First-principles data

Calculations on an isolated neutral O–Hf atom pair (lowest electronic state found, head-on collision, by centre-of-mass energy) with scalar-relativistic ωB97M-V (remark: not checked against measurements) yield a classical turning point at 300 eV of 0.672 Å, a classical turning point at 1000 eV of 0.4735 Å and a classical turning point at 3000 eV of 0.322 Å.